Simulation summary

The band of the Si-O stretch of OH bonded to Mo and Si (mixed with the Si-O stretch of OH bonded to Si; one mode per cell) at the reacting site before the step O-H* + O-MoOCl3* → (O)2MoOCl2* + HCl (earlier: MoOCl4 binds at O-H and loses Cl as HCl) on amorphous SiO2 with 4.1 OH per nm² (1.5 nm² cell) was studied in DFT-PBEsol (remark: not checked against measurements; one small patch, and a learned potential made the glass; rough, from few k-points), where its IR band intensity per simulation cell (sum over both field directions parallel to the surface) equals 590 km/mol.
Within r²SCAN+rVV10, the band of the antisymmetric deformation of CH3 bonded to Al (2 modes per cell) at the reacting site after the step O-H* + AlMe3 → O-AlMe2* + CH4 on hydroxylated m-HfO2(-111) with 2.3 terminal and 2.3 bridging OH groups per nm² (1.3 nm² surface cell) (remark: not checked against measurements; the product may have lower forms) is found to have an IIR per cell (E ⊥ surface) of 0.5 km/mol.
The band of the bend of SiH bonded to three Si (4 modes per cell) beside the reacting site before the step SiH2Cl2(g) → SiH2Cl* + Cl* (at two bonded surface atoms (bare Ge and bare Ge)) on otherwise hydrogen-terminated Si(110) surface (1.3 nm² surface cell) was studied in DFT-PBEsol (remark: not checked against measurements), where its IIR per cell (E ⊥ surface) equals 1.5 km/mol.
The band of the C-H stretch of CH3 bonded to Mo and Si (the 2nd highest in wavenumber of 3 such; one mode per cell) at the reacting site before the step F* + SiMe3* → SiMe3F (earlier: SiMe3F dissociates at its bond to F) on bare molybdenum (110) substrate (1.1 nm² surface cell) was studied in DFT-PBEsol (remark: not checked against measurements), where its IIR per cell (E ⊥ surface) equals 0.0 km/mol.
The band of the Hf-O stretch of O bonded to two Al and Hf (mixed with the Al-O stretch of O bonded to two Al and Hf; one mode per cell) at the reacting site after the step O-H* + HfI4 → O-HfI3* + HI on hydroxyl-terminated α-Al2O3(0001) (15.3 μ-OH/nm²) (1.4 nm² surface cell) was studied in rev-vdW-DF2 (remark: not checked against measurements; the product may have lower forms), where its IIR per cell (E ⊥ surface) equals 120 km/mol.
Within rev-vdW-DF2, the band of the antisymmetric N-C stretch of CH3 bonded to N (the highest in wavenumber of 3 such; one mode per cell) at the reacting site after the step Hf(NMe2)4 → Hf(NMe2)3* + NMe2* on bare AlN(10-10) surface with no adsorbates (0.9 nm² surface cell) (remark: not checked against measurements; the product may have lower forms) is found to have an IIR per cell (E ⊥ surface) of 10 km/mol.
The band of the O-H stretch of OH bonded to two Zn (one mode per cell) at the reacting site before the step O-H* + Si(OEt)4 → O-Si(OEt)3* + EtOH on amorphous InGaZnO4 with 6.9 OH/nm² (1.2 nm² surface cell) was studied in DFT-PBEsol (remark: not checked against measurements; one small patch, and a learned potential made the glass; rough, from few k-points), where its IR band intensity per simulation cell (sum over both field directions parallel to the surface) equals 2.1 km/mol.
The band of the symmetric C-H stretch of CH2 bonded to C and Ru (2 modes per cell) at the reacting site after the step Ru(dmbd)(CO)3 → Ru(dmbd)(CO)2* + CO (dmbd = 2,3-dimethylbutadiene) on β-Si3N4(0001) with 6.0 NH2 and 6.0 NH per nm² (1.5 nm² cell) was studied in rev-vdW-DF2 (remark: not checked against measurements; the product may have lower forms), where its IIR per cell (E ⊥ surface) equals 22 km/mol.
The band of the rock of CH3 bonded to Al and Rh (the lower in wavenumber of 2 such; one mode per cell) at the reacting site before the step Cl* + AlMe2* → AlMe2Cl (earlier: AlMe2Cl monomer dissociates at its bond to Cl) on bare Rh(111) (1.0 nm² cell) was studied in DFT-PBEsol (remark: not checked against measurements), where its IIR per cell (E ⊥ surface) equals 1.5 km/mol.
The band of the in-plane vibration of H bonded to three Ru (mixed with the up-and-down vibration of H bonded to three Ru; the higher in wavenumber of 2 such; one mode per cell) at the reacting site before the step SiH3* → SiH2* + H* (earlier: SiH4 dissociates at its bond to H) on bare ruthenium (0001) substrate (1.0 nm² surface cell) was studied in DFT-PBEsol (remark: not checked against measurements; other bonds also changed, which the equation doesn't show), where its IIR per cell (E ⊥ surface) equals 0.5 km/mol.
Within rev-vdW-DF2, the band of the umbrella of CH3 bonded to Si (3 modes per cell) at the reacting site after the step O-H* + SiMe3(NMe2) → O-SiMe3* + HNMe2 on hydroxylated (0001) surface of hexagonal La2O3 with 10.0 OH groups per square nanometer (1.2 nm² surface cell) (remark: not checked against measurements; one of several forms of this termination; the product may have lower forms) is found to have an IIR per cell (E ⊥ surface) of 16 km/mol.
Within rev-vdW-DF2, the band of the Hf-Cl stretch of Cl bonded to Hf (2 modes per cell) at the reacting site after the step HfCl4 → HfCl3* + Cl* on bare iridium (111) substrate (1.0 nm² surface cell) (remark: not checked against measurements; the product may have lower forms) is found to have an IIR per cell (E ⊥ surface) of 21 km/mol.